DFT results

At the RPA@r²SCAN level, Hg2PoTe (P4/mmm) shows an energy of mixing from HgPo and HgTe in the Fm-3m structure of 20.93 meV/atom.